Task: estimate the DFT (r2SCAN) result for V6W5Mo (Immm, #71).
Answer: reflectance (λ = 450 nm) 56 %, reflectance (λ = 550 nm) 56 %, reflectance (λ = 633 nm) 57 % and reflectance (λ = 650 nm) 56 %

Task: estimate the DFT (r2SCAN) result for ScMg3Ni4 (P4/mmm, #123).
Answer: reflectance (λ = 450 nm) 40 %, reflectance (λ = 550 nm) 53 %, reflectance (λ = 633 nm) 61 % and reflectance (λ = 650 nm) 61 %

Q: What does DFT (r2SCAN) give for MgCoIn (Pmmm, #47)?
A: The reflectance (λ = 450 nm) is 52 %, the reflectance (λ = 550 nm) is 56 %, the reflectance (λ = 633 nm) is 57 % and the reflectance (λ = 650 nm) is 59 %.

Q: What does DFT (r2SCAN) give for Pd4Au (Immm, #71)?
A: The reflectance (λ = 450 nm) is 63 %, the reflectance (λ = 550 nm) is 67 %, the reflectance (λ = 633 nm) is 70 % and the reflectance (λ = 650 nm) is 71 %.

Q: What does DFT (r2SCAN) give for RuRh8 (I4/mmm, #139)?
A: The reflectance (λ = 450 nm) is 78 %, the reflectance (λ = 550 nm) is 82 %, the reflectance (λ = 633 nm) is 83 % and the reflectance (λ = 650 nm) is 83 %.

Q: What does DFT (r2SCAN) give for Sr2InTeO6 (P21/c)?
A: The reflectance (λ = 450 nm) is 8 %, the reflectance (λ = 550 nm) is 9 %, the reflectance (λ = 633 nm) is 11 % and the reflectance (λ = 650 nm) is 12 %.

Q: What does DFT (r2SCAN) give for Sc3IrZn2 (Cmmm, #65)?
A: The reflectance (λ = 450 nm) is 44 %, the reflectance (λ = 550 nm) is 46 %, the reflectance (λ = 633 nm) is 52 % and the reflectance (λ = 650 nm) is 53 %.

Q: What does DFT (r2SCAN) give for Sr3Cu4Al2 (C2/m, #12)?
A: The reflectance (λ = 450 nm) is 59 %, the reflectance (λ = 550 nm) is 66 %, the reflectance (λ = 633 nm) is 67 % and the reflectance (λ = 650 nm) is 67 %.

Task: estimate the DFT (r2SCAN) result for Ir4Zn5 (I4/mmm, #139).
Answer: reflectance (λ = 450 nm) 53 %, reflectance (λ = 550 nm) 53 %, reflectance (λ = 633 nm) 51 % and reflectance (λ = 650 nm) 51 %

Q: What does DFT (r2SCAN) give for YRhBi (F-43m, #216)?
A: The reflectance (λ = 450 nm) is 39 %, the reflectance (λ = 550 nm) is 34 %, the reflectance (λ = 633 nm) is 38 % and the reflectance (λ = 650 nm) is 38 %.

Task: estimate the DFT (r2SCAN) result for Ba2Mg12In5 (R-3m, #166).
Answer: reflectance (λ = 450 nm) 74 %, reflectance (λ = 550 nm) 74 %, reflectance (λ = 633 nm) 74 % and reflectance (λ = 650 nm) 74 %

Task: estimate the DFT (r2SCAN) result for NiPd2Pt (P4mm, #99).
Answer: reflectance (λ = 450 nm) 63 %, reflectance (λ = 550 nm) 71 %, reflectance (λ = 633 nm) 75 % and reflectance (λ = 650 nm) 75 %

Q: What does DFT (r2SCAN) give for ordered Ta0.2Nb0.8C (Immm, #71)?
A: The reflectance (λ = 450 nm) is 33 %, the reflectance (λ = 550 nm) is 43 %, the reflectance (λ = 633 nm) is 51 % and the reflectance (λ = 650 nm) is 53 %.

Q: What does DFT (r2SCAN) give for Ca3Cu2In9 (Immm, #71)?
A: The reflectance (λ = 450 nm) is 66 %, the reflectance (λ = 550 nm) is 63 %, the reflectance (λ = 633 nm) is 63 % and the reflectance (λ = 650 nm) is 63 %.

Q: What does DFT (r2SCAN) give for Nd2Co2Al (Immm)?
A: The reflectance (λ = 450 nm) is 54 %, the reflectance (λ = 550 nm) is 55 %, the reflectance (λ = 633 nm) is 58 % and the reflectance (λ = 650 nm) is 59 %.

Task: estimate the DFT (r2SCAN) result for Ca3Mg11 (Immm).
Answer: reflectance (λ = 450 nm) 77 %, reflectance (λ = 550 nm) 79 %, reflectance (λ = 633 nm) 80 % and reflectance (λ = 650 nm) 80 %

Task: estimate the r²SCAN+rVV10 result for La4SiAsSe2 (P2/m, #10).
Answer: reflectance (λ = 450 nm) 31 %, reflectance (λ = 550 nm) 27 %, reflectance (λ = 633 nm) 27 % and reflectance (λ = 650 nm) 27 %

Task: estimate the DFT (r2SCAN) result for Y2Cu7Zn3 (P2/m, #10).
Answer: reflectance (λ = 450 nm) 45 %, reflectance (λ = 550 nm) 69 %, reflectance (λ = 633 nm) 78 % and reflectance (λ = 650 nm) 79 %

Q: What does DFT (r2SCAN) give for LaMgIn3 (I-4m2, #119)?
A: The reflectance (λ = 450 nm) is 57 %, the reflectance (λ = 550 nm) is 58 %, the reflectance (λ = 633 nm) is 57 % and the reflectance (λ = 650 nm) is 57 %.

Task: estimate the DFT (r2SCAN) result for Mg4RhCu (P4/mmm, #123).
Answer: reflectance (λ = 450 nm) 64 %, reflectance (λ = 550 nm) 62 %, reflectance (λ = 633 nm) 63 % and reflectance (λ = 650 nm) 65 %

Q: What does DFT (r2SCAN) give for Sc2Cu3Ag (P4mm, #99)?
A: The reflectance (λ = 450 nm) is 47 %, the reflectance (λ = 550 nm) is 47 %, the reflectance (λ = 633 nm) is 44 % and the reflectance (λ = 650 nm) is 44 %.

Q: What does DFT (r2SCAN) give for RuRhZnSi (F-43m, #216)?
A: The reflectance (λ = 450 nm) is 46 %, the reflectance (λ = 550 nm) is 45 %, the reflectance (λ = 633 nm) is 41 % and the reflectance (λ = 650 nm) is 41 %.

Task: estimate the DFT (r2SCAN) result for FeZnSb2 (P-3m1, #164).
Answer: reflectance (λ = 450 nm) 57 %, reflectance (λ = 550 nm) 57 %, reflectance (λ = 633 nm) 59 % and reflectance (λ = 650 nm) 59 %

Task: estimate the DFT (r2SCAN) result for ScMnFeSi2 (I-4m2, #119).
Answer: reflectance (λ = 450 nm) 46 %, reflectance (λ = 550 nm) 49 %, reflectance (λ = 633 nm) 52 % and reflectance (λ = 650 nm) 53 %